Simulation summary

r²SCAN with spin–orbit coupling gives H$_{2}$TeO$_{4}$ (Pc) a hole-band spin splitting of 0.00 meV and a conduction-electron spin splitting of 0.00 meV. r²SCAN with spin–orbit coupling predicts that CaKGeBr5 (C2/c, no. 15) has a hole-band spin splitting of 0.00 meV, a k-linear spin-splitting coefficient of the valence band of 0.00 eV Å, a conduction-electron spin splitting of 0.00 meV and a spin-splitting strength α in the conduction band of 0.00 eV Å. r²SCAN with spin–orbit coupling gives Ba2Si3O8 (P21/c) a hole-band spin splitting of 0.00 meV, a k-linear spin-splitting coefficient of the valence band of 0.00 eV Å, a conduction-electron spin splitting of 0.00 meV and a spin-splitting strength α in the conduction band of 0.00 eV Å. r²SCAN with spin–orbit coupling gives Cd$_{5}$(AsO$_{4}$)$_{3}$Cl (P6$_{3}$/m) a hole-band spin splitting of 0.00 meV, a k-linear spin-splitting coefficient of the valence band of 0.00 eV Å, a conduction-electron spin splitting of 0.00 meV and a spin-splitting strength α in the conduction band of 0.00 eV Å. r²SCAN with spin–orbit coupling gives Rb$_{2}$As$_{2}$P (Fmmm) a hole-band spin splitting of 0.00 meV, a k-linear spin-splitting coefficient of the valence band of 0.00 eV Å, a conduction-electron spin splitting of 0.00 meV and a spin-splitting strength α in the conduction band of 0.00 eV Å. r²SCAN with spin–orbit coupling gives MgBr$_{2}$·H$_{2}$O (Pnma) a hole-band spin splitting of 0.00 meV, a k-linear spin-splitting coefficient of the valence band of 0.00 eV Å, a conduction-electron spin splitting of 0.00 meV and a spin-splitting strength α in the conduction band of 0.00 eV Å. r²SCAN with spin–orbit coupling predicts that Rb$_{4}$Au$_{2}$ICl (P2/m) has a hole-band spin splitting of 0.00 meV, a k-linear spin-splitting coefficient of the valence band of 0.00 eV Å, a conduction-electron spin splitting of 0.00 meV and a spin-splitting strength α in the conduction band of 0.00 eV Å. r²SCAN with spin–orbit coupling predicts that Na3Sr2SbO6 (C2/m) has a hole-band spin splitting of 0.00 meV, a k-linear spin-splitting coefficient of the valence band of 0.00 eV Å, a conduction-electron spin splitting of 0.00 meV and a spin-splitting strength α in the conduction band of 0.00 eV Å.